We ran r2SCAN on monoclinic Li₃Cu₅O₄ (No. 5) and found that its mean distance from the Li site to its first shell of neighbours is 1.966 Å.